Within r2SCAN+U, KMnFeO₄ in P1 is found to have an atomic volume of 13.5 Å^3/atom. La₃Ni₂TaO₉ in P3̄m1 was studied in r2SCAN+U, where its atomic volume equals 12.5 Å^3/atom. Mo₅Ge₃C in P6₃/mcm was studied in r²SCAN, where its atomic volume equals 14.0 Å^3/atom. EuPdPt in Imma was studied in r²SCAN, where its atomic volume equals 19.4 Å^3/atom. NbMnAl in P6̄2m was studied in r²SCAN, where its atomic volume equals 15.9 Å^3/atom. Within r²SCAN, BaMg₂F₆ in P4/mmm is found to have an atomic volume of 14.2 Å^3/atom. NaNb(AsO₄)₂ in C2/m was studied in r2SCAN+rVV10, where its atomic volume equals 13.3 Å^3/atom. åkermanite-type Sr₂CoSi₂O₇ was studied in r²SCAN, where its atomic volume equals 13.8 Å^3/atom. Mg(CO₂)(SO₄) in Imm2 was studied in r²SCAN, where its atomic volume equals 13.2 Å^3/atom. Within HSE06+D3, InGaSeS in P3̄m1 is found to have an atomic volume of 24.5 Å^3/atom. CsMnCr(CN)₆ in F4̄3m was studied in r²SCAN, where its atomic volume equals 21.0 Å^3/atom. LiGdW₂O₈ in P2/c was studied in HSE, where its atomic volume equals 12.5 Å^3/atom.